Computed values

compound & symmetry & case & functional & remark & maximum atom-resolved spin moment [μ_B] & expt. \\
\hline
Au₂Ni₃Pd₂Pt & #42 & - & DFT (PBE) & - & 0.723 & - \\
NbO₅Ta & #25 & N substitutional on O (N_O) (site 3 of 6), 10% N & DFT (PBEsol) & doubtful & 0.608 & - \\
AuCoIn₂ & #65 & - & WC & doubtful & 1.060 & - \\
CoAg3 & Pm-3m & - & WC & - & 1.704 & - \\
TiTaO4 & Cmmm & - & DFT (PBEsol) & - & 0.379 & - \\
K2NiF4-type dipotassium manganese tetrafluoride & - & - & WC & - & 4.516 & ordered moment 4.5 μB (tetragonal, for Mn, neutron diffraction) \\
β-trisilicon tetranitride & - & C substitutional on N (C_N) (site 1 of 2), 1 in 16 & r2SCAN meta-GGA & - & 0.391 & - \\
dipotassium peroxide & #189 & N substitutional on O (N_O) (site 1 of 2), 1 in 18 & DFT (PBE) & doubtful & 0.238 & - \\
Ba₂CoMnO₆ & #164 & - & HSE06 hybrid DFT & doubtful: the run may have ended in a false, metastable or unconverged electronic or spin state & 2.909 & - \\
CdCr₄S₈Zn & #216 & - & BLYP & - & 3.032 & - \\
CuInF4 & Cmmm & - & DFT (PBE) & - & 0.158 & - \\
CoPtNiAl3 & Amm2 & (010) surface, 6.2 Å film & DFT (PBEsol) & doubtful & 0.000 & - \\
rutile-type chromium(IV) oxide & - & (001) surface plane, 7.3 Å film & DFT (PBE) & doubtful & 2.712 & - \\
MgO₆ReSr₂ & #225 & F substitutional on O (F_O), 1 in 24 & DFT (PBE) & doubtful & 0.603 & - \\
rhodochrosite (manganese(II) carbonate) & - & - & PBEsol+U & - & 4.293 & ordered moment 5 μB (calcite, for Mn) \\
europium(II) oxide & #225 & (110) surface plane, 3.5 Å film & r2SCAN meta-GGA & - & 6.452 & - \\